Simulation summary

Compound	Symmetry	System	Theory	Work function φ [eV]
Ru2Ir	Immm	(100) surface, 9.5 Å film	r²SCAN	4.63
MgYAg	P-62m	(10-10) surface, 6.5 Å film	GGA-PBEsol	3.15